Simulation summary

Ag$_7$ZnAl$_4$ [C2/m, #12] by DFT (r2SCAN) -> unscreened free-carrier plasma energy ħω_p 7.44 eV, lowest of the three principal unscreened plasma energies 6.88 eV, lowest plasmon frequency 10.23 eV, −Re(ε)/Im(ε) at a wavelength of 633 nm 0.61, solar absorptance of an opaque sample 27 %, T$_{lum}$ (film thickness 10 nm) 23 %
LaPd$_5$ [P6/mmm, #191] by DFT (r2SCAN) -> unscreened free-carrier plasma energy ħω_p 4.00 eV, lowest of the three principal unscreened plasma energies 3.73 eV, lowest plasmon frequency 7.76 eV, −Re(ε)/Im(ε) at a wavelength of 633 nm 0.10, solar absorptance of an opaque sample 40 %, T$_{lum}$ (film thickness 10 nm) 21 %
Cr2AlSi3 [P4mm] by DFT (r2SCAN) -> unscreened free-carrier plasma energy ħω_p 2.72 eV, lowest of the three principal unscreened plasma energies 2.10 eV, lowest plasmon frequency 21.14 eV, solar absorptance of an opaque sample 56 %, T$_{lum}$ (film thickness 10 nm) 25 %, width of the hyperbolic region 0.00 eV
La$_3$In$_7$ [Cmmm, #65] by DFT (r2SCAN) -> unscreened free-carrier plasma energy ħω_p 3.24 eV, lowest of the three principal unscreened plasma energies 2.83 eV, lowest plasmon frequency 11.75 eV, −Re(ε)/Im(ε) at a wavelength of 633 nm 0.62, solar absorptance of an opaque sample 31 %, T$_{lum}$ (film thickness 10 nm) 21 %
CrB-type NiB by DFT (r2SCAN) -> unscreened free-carrier plasma energy ħω_p 5.11 eV, lowest of the three principal unscreened plasma energies 4.35 eV, lowest plasmon frequency 23.29 eV, solar absorptance of an opaque sample 45 %, T$_{lum}$ (film thickness 10 nm) 23 %, width of the hyperbolic region 0.00 eV
Zr$_3$RhPt$_2$Al$_3$ [P-62m, #189] by DFT (r2SCAN) -> unscreened free-carrier plasma energy ħω_p 3.62 eV, lowest of the three principal unscreened plasma energies 1.97 eV, lowest plasmon frequency 7.03 eV, solar absorptance of an opaque sample 45 %, T$_{lum}$ (film thickness 10 nm) 19 %, width of the hyperbolic region 0.00 eV
Y2NS [R-3m] by DFT (r2SCAN) -> unscreened free-carrier plasma energy ħω_p 4.50 eV, lowest of the three principal unscreened plasma energies 3.97 eV, lowest plasmon frequency 2.33 eV, interband threshold energy E$_{ib}$ 0.60 eV, above-plasmon transparency window width 0.00 eV, −Re(ε)/Im(ε) at a wavelength of 633 nm 0.70
Ti$_2$NbZn$_3$ [P4/mmm, #123] by DFT (r2SCAN) -> unscreened free-carrier plasma energy ħω_p 4.73 eV, lowest of the three principal unscreened plasma energies 3.13 eV, lowest plasmon frequency 15.57 eV, solar absorptance of an opaque sample 43 %, T$_{lum}$ (film thickness 10 nm) 24 %, width of the hyperbolic region 0.00 eV
HfTiNi$_4$Al$_2$ [P4/mmm, #123] by DFT (r2SCAN) -> unscreened free-carrier plasma energy ħω_p 4.38 eV, lowest plasmon frequency 16.28 eV, solar absorptance of an opaque sample 47 %, T$_{lum}$ (film thickness 10 nm) 25 %, width of the hyperbolic region 0.00 eV, mean ε2 over 800–2500 nm (interband only, no Drude term) 27
NiZn$_5$ [P-62m, #189] by DFT (r2SCAN) -> unscreened free-carrier plasma energy ħω_p 7.50 eV, lowest of the three principal unscreened plasma energies 7.34 eV, solar absorptance of an opaque sample 31 %, T$_{lum}$ (film thickness 10 nm) 20 %, mean ε2 over 800–2500 nm (interband only, no Drude term) 28
Y$_2$MgRh$_2$ [C2/c, #15] by DFT (r2SCAN) -> unscreened free-carrier plasma energy ħω_p 2.87 eV, lowest of the three principal unscreened plasma energies 2.72 eV, lowest plasmon frequency 12.11 eV, solar absorptance of an opaque sample 45 %, T$_{lum}$ (film thickness 10 nm) 26 %, width of the hyperbolic region 0.00 eV
Pd$_5$Ag$_2$Au$_5$ [C2/m, #12] by DFT (r2SCAN) -> unscreened free-carrier plasma energy ħω_p 5.75 eV, lowest of the three principal unscreened plasma energies 5.35 eV, −Re(ε)/Im(ε) at a wavelength of 633 nm 0.42, solar absorptance of an opaque sample 36 %, T$_{lum}$ (film thickness 10 nm) 29 %, width of the hyperbolic region 0.00 eV
Sc$_4$CuZn [P4/mmm, #123] by DFT (r2SCAN) -> unscreened free-carrier plasma energy ħω_p 3.17 eV, lowest of the three principal unscreened plasma energies 2.58 eV, lowest plasmon frequency 13.17 eV, −Re(ε)/Im(ε) at a wavelength of 633 nm 0.01, solar absorptance of an opaque sample 44 %, T$_{lum}$ (film thickness 10 nm) 33 %
ScRh$_2$Cu [P4/mmm, #123] by DFT (r2SCAN) -> unscreened free-carrier plasma energy ħω_p 5.15 eV, lowest of the three principal unscreened plasma energies 4.65 eV, lowest plasmon frequency 9.74 eV, solar absorptance of an opaque sample 39 %, T$_{lum}$ (film thickness 10 nm) 17 %, width of the hyperbolic region 0.00 eV
YRh$_2$Pd$_3$ [Cmmm, #65] by DFT (r2SCAN) -> unscreened free-carrier plasma energy ħω_p 5.12 eV, lowest of the three principal unscreened plasma energies 4.18 eV, lowest plasmon frequency 8.75 eV, −Re(ε)/Im(ε) at a wavelength of 633 nm 0.48, solar absorptance of an opaque sample 31 %, T$_{lum}$ (film thickness 10 nm) 21 %
SrMgAgSn$_2$ [I-4m2, #119] by DFT (r2SCAN) -> unscreened free-carrier plasma energy ħω_p 4.16 eV, lowest of the three principal unscreened plasma energies 3.47 eV, lowest plasmon frequency 11.98 eV, solar absorptance of an opaque sample 51 %, T$_{lum}$ (film thickness 10 nm) 28 %, width of the hyperbolic region 0.29 eV
Ba2Pd4Sn3Sb [P-4m2] by DFT (r2SCAN) -> unscreened free-carrier plasma energy ħω_p 3.81 eV, lowest of the three principal unscreened plasma energies 2.32 eV, lowest plasmon frequency 11.38 eV, −Re(ε)/Im(ε) at a wavelength of 633 nm 0.79, solar absorptance of an opaque sample 39 %, T$_{lum}$ (film thickness 10 nm) 45 %
Ta$_5$CrFe$_4$ [P4/mmm, #123] by DFT (r2SCAN) -> unscreened free-carrier plasma energy ħω_p 4.07 eV, lowest of the three principal unscreened plasma energies 3.16 eV, lowest plasmon frequency 21.60 eV, solar absorptance of an opaque sample 42 %, T$_{lum}$ (film thickness 10 nm) 16 %, width of the hyperbolic region 0.00 eV
Ir$_2$In$_2$Ga [Immm, #71] by DFT (r2SCAN) -> unscreened free-carrier plasma energy ħω_p 4.87 eV, lowest of the three principal unscreened plasma energies 4.11 eV, lowest plasmon frequency 14.67 eV, −Re(ε)/Im(ε) at a wavelength of 633 nm 0.42, solar absorptance of an opaque sample 42 %, T$_{lum}$ (film thickness 10 nm) 47 %
AuSc6S4 [Cmcm] by DFT (r2SCAN) -> unscreened free-carrier plasma energy ħω_p 2.91 eV, lowest of the three principal unscreened plasma energies 1.96 eV, lowest plasmon frequency 12.29 eV, −Re(ε)/Im(ε) at a wavelength of 633 nm 0.42, solar absorptance of an opaque sample 44 %, T$_{lum}$ (film thickness 10 nm) 46 %
Sr$_2$CuZn$_4$Ge$_3$ [P-4m2, #115] by DFT (r2SCAN) -> unscreened free-carrier plasma energy ħω_p 4.14 eV, lowest of the three principal unscreened plasma energies 2.98 eV, lowest plasmon frequency 12.99 eV, solar absorptance of an opaque sample 47 %, T$_{lum}$ (film thickness 10 nm) 23 %, width of the hyperbolic region 0.00 eV
ordered SrIn$_{0.5}$Ga$_{3.5}$ [P-4m2, #115] by DFT (r2SCAN) -> unscreened free-carrier plasma energy ħω_p 4.30 eV, lowest of the three principal unscreened plasma energies 2.47 eV, lowest plasmon frequency 12.61 eV, solar absorptance of an opaque sample 38 %, T$_{lum}$ (film thickness 10 nm) 16 %, width of the hyperbolic region 0.21 eV
Nb5Al2C3 [R-3m] by DFT (r2SCAN) -> unscreened free-carrier plasma energy ħω_p 3.34 eV, lowest of the three principal unscreened plasma energies 1.36 eV, lowest plasmon frequency 21.54 eV, solar absorptance of an opaque sample 46 %, T$_{lum}$ (film thickness 10 nm) 21 %, width of the hyperbolic region 0.00 eV
BaLaPdSe$_3$ [Cmcm, #63] by r²SCAN+rVV10 -> unscreened free-carrier plasma energy ħω_p 1.79 eV, lowest of the three principal unscreened plasma energies 1.24 eV, lowest plasmon frequency 1.19 eV, above-plasmon transparency window width 0.00 eV, solar absorptance of an opaque sample 74 %, T$_{lum}$ (film thickness 10 nm) 77 %